First-principles data

C$_9$H$_4$FeN$_2$O$_4$ (0 0 1) surface (P2$_1$/c), outermost layer H (out of CH$_2$), subsurface N (out of CN), C (out of CH), H (out of CH), C (out of CN), N, CH (out of CH$_2$) and C / r2SCAN+rVV10 / local moment on the iron atoms nearest the surface 3.31 μB
Mn2SnS4 (Cmmm), (110) surface, ending in half a plane of Mn over 2 S / r2SCAN / local moment on the manganese atoms nearest the surface 4.00 μB
VNiO$_3$ (1 0 $\bar{1}$) surface (P$\bar{1}$), outermost layer O, subsurface 2 O / r2SCAN+U / local moment on the vanadium atoms nearest the surface 0.76 μB / local moment on the nickel atoms nearest the surface 1.61 μB
FeNb$_2$B$_2$ (2 0 1) surface (P4/mbm), outermost layer B, subsurface Nb / r2SCAN / local moment on the iron atoms nearest the surface 2.45 μB
ZrGd$_2$O$_5$ (0 0 1) surface (Cmcm), outermost layer Gd, subsurface O / r2SCAN / local moment on the gadolinium atoms nearest the surface 6.76 μB
TbFe2Si2 (I4/mmm), (001) surface, ending in half a plane of Tb over Si / r2SCAN (remark: 4f moments left out) / local moment on the iron atoms nearest the surface 2.56 μB
TiLuSi (0 0 1) surface (P4/nmm), outermost layer Lu, subsurface Si / r2SCAN / local moment on the titanium atoms nearest the surface 0.58 μB
V$_2$SnO$_6$ (10$\bar{1}$1) surface (P$\bar{3}$1m), outermost layer O, subsurface O and V / r2SCAN / local moment on the vanadium atoms nearest the surface 0.55 μB
FeSc$_3$Si$_3$ (0 0 1) surface (C2/m), outermost layer ScSi, subsurface Sc / r2SCAN / local moment on the iron atoms nearest the surface 1.75 μB
TlGd (1 0 0) surface (P4/mmm), outermost layer half a layer of Gd, subsurface Tl / r2SCAN / local moment on the gadolinium atoms nearest the surface 7.55 μB
Ir$_2$CaO$_6$ (10$\bar{1}$1) surface (P$\bar{3}$1m), outermost layer O, subsurface O and Ir / r2SCAN / local moment on the iridium atoms nearest the surface 0.49 μB
Ru$_2$Ba$_3$O$_9$ (01$\bar{1}$2) surface (R$\bar{3}$c), outermost layer O, subsurface BaO / r2SCAN / local moment on the ruthenium atoms nearest the surface 0.81 μB
Sc3Co2Si3 (Cmcm), (100) surface, ending in Sc3Co2Si3 over Sc3Co2Si3 / r2SCAN / local moment on the cobalt atoms nearest the surface 1.34 μB
CoC$_8$O$_4$F$_4$·4H$_2$O (0 1 1) surface (P$\bar{1}$), outermost layer F, subsurface H / r2SCAN+U+rVV10 / local moment on the cobalt atoms nearest the surface 2.63 μB
trirutile WCr$_2$O$_6$ (0 0 1) surface, outermost layer CrO$_2$, subsurface WO$_2$ / r2SCAN+U / local moment on the chromium atoms nearest the surface 2.24 μB
InCuAgF$_6$ (1 1 0) surface (C2/c), outermost layer CuF$_2$ (out of CuInF$_3$), subsurface F, InF (out of CuInF$_3$) and Ag$_2$F$_4$ / r2SCAN / local moment on the copper atoms nearest the surface 0.64 μB
Cr$_2$Cu$_5$O$_{10}$ (1 0 0) surface (P$\bar{1}$), outermost layer Cu, subsurface O / r2SCAN / local moment on the copper atoms nearest the surface 0.29 μB
Li$_2$CuO$_2$ (dilithium cuprate) (Immm), (1 0 1) slab, outermost layer half a layer of Cu, subsurface Li / r2SCAN / local moment on the copper atoms nearest the surface 0.21 μB
T-lanthanum copper oxide (0 0 1) surface (I4/mmm), outermost layer O, subsurface La / r2SCAN / local moment on the copper atoms nearest the surface 0.49 μB
PuS (plutonium monosulphide) (R$\bar{3}$m), (0001) slab, outermost layer half a layer of S, subsurface Pu / r2SCAN / local moment on the plutonium atoms nearest the surface 4.91 μB
vanadium(IV) oxide(A) (P4/ncc), (0 0 1) slab, outermost layer VO$_2$, subsurface VO$_2$ / r2SCAN+U / local moment on the vanadium atoms nearest the surface 0.77 μB
SrNi2Fe(PO4)3 (Imma), (010) surface, ending in half a plane of O over half a plane of SrPO2, half a plane of O and NiO2 / r2SCAN+U / local moment on the nickel atoms nearest the surface 1.67 μB / local moment on the iron atoms nearest the surface 3.96 μB
Ir$_4$Mn (1 0 1) surface (I4/m), outermost layer half a layer of Mn, subsurface Ir / r2SCAN / local moment on the manganese atoms nearest the surface 4.09 μB
B20 MnSi (P213), (110) surface, ending in Si over MnSi / r2SCAN / local moment on the manganese atoms nearest the surface 2.73 μB